gadolinium magnesium zirconium oxide (Gd$_2$MgZrO$_6$) (space group Ibca, No. 73) was studied in HSE, where its net magnetic moment equals 0.00 μB/atom.
aeschynite-type calcium metatantalate was studied in r²SCAN, where its net magnetic moment equals 0.00 μB/atom.
calcium gallium telluride (CaGa$_2$Te$_4$) (space group R$\bar{3}$m, No. 166) was studied in HSE06+D3, where its net magnetic moment equals 0.00 μB/atom.
the Mo-Ir-Pt compound Mo$_3$Ir$_3$Pt (space group P6$_3$/m, No. 176) was studied in r2SCAN+rVV10, where its net magnetic moment equals 0.00 μB/atom.
copper palladium telluride (CuPd$_2$Te$_2$) (space group C2, No. 5) was studied in r²SCAN, where its net magnetic moment equals 0.00 μB/atom.
Within r2SCAN+rVV10, K$_2$ZnSiSe$_4$ (space group I$\bar{4}$2m, No. 121) is found to have a net magnetic moment of 0.00 μB/atom.
Within r2SCAN+rVV10, BaSr$_2$GeI$_2$ (space group C2/m, No. 12) is found to have a net magnetic moment of 0.00 μB/atom.
indium zirconium niobium nitride (In$_5$Zr$_5$Nb$_4$N$_6$) (space group P3m1, No. 156) was studied in r²SCAN, where its net magnetic moment equals 0.00 μB/atom.
Within r2SCAN+rVV10, TlMgF$_3$ (thallium magnesium fluoride) (space group Fd$\bar{3}$m, No. 227) is found to have a net magnetic moment of 0.00 μB/atom.
Within r²SCAN, SbAsO$_4$ (space group Pnma, No. 62) is found to have a net magnetic moment of 0.00 μB/atom.
CsY$_6$Ni$_3$Si$_3$Cl$_6$ (space group P$\bar{6}$2m, No. 189) was studied in r2SCAN+rVV10 (remark: the magnetic order is undecided), where its net magnetic moment equals 0.07 μB/atom.
Within r2SCANh, Bi2PdO4 (space group P4/ncc) is found to have a net magnetic moment of 0.00 μB/atom.
Hf2Si3As (space group Cmcm) was studied in r²SCAN, where its net magnetic moment equals 0.00 μB/atom.
Lu$_2$Si$_2$O$_7$ (lutetium pyrosilicate) (space group P4$_3$2$_1$2, No. 96) was studied in r²SCAN, where its net magnetic moment equals 0.00 μB/atom.
Within r²SCAN, barium nickel carbide (BaNiC$_2$) (space group P4/nmm, No. 129) is found to have a net magnetic moment of 0.00 μB/atom.
Within r²SCAN, MoSi2 (space group Fddd) is found to have a net magnetic moment of 0.00 μB/atom.
aluminum zirconium telluride (AlZrTe$_2$) (space group P$\bar{3}$m1, No. 164) was studied in r²SCAN, where its net magnetic moment equals 0.00 μB/atom.
Within r²SCAN, α′-NaV$_2$O$_5$ is found to have a net magnetic moment of 0.00 μB/atom.
the Ti-V-W-Hg compound TiV$_4$W$_8$Hg$_2$ (space group P2$_1$/c, No. 14) was studied in r²SCAN, where its net magnetic moment equals 0.00 μB/atom.
Within r²SCAN, the Co-Nb-Al compound Co$_2$NbAl (space group I4/mmm, No. 139) is found to have a net magnetic moment of 0.50 μB/atom. In the lab, Co2NbAl (Fm-3m) shows a saturation moment per atom of 0.338 μB (at 4.2 or 5 K).
lithium copper aluminum sulfide (Li$_3$Cu$_2$Al$_5$S$_{10}$) (space group P2$_1$, No. 4) was studied in r²SCAN, where its net magnetic moment equals 0.00 μB/atom.
Within r²SCAN, barium gallium technetium oxide (Ba$_4$Ga$_3$TcO$_{12}$) (space group Im$\bar{3}$m, No. 229) is found to have a net magnetic moment of 0.00 μB/atom.
Cd5Te4Se (space group I-4) was studied in r2SCAN+rVV10, where its net magnetic moment equals 0.00 μB/atom.
Mg4CdTe5 (space group P3m1) was studied in r2SCAN+rVV10, where its net magnetic moment equals 0.00 μB/atom.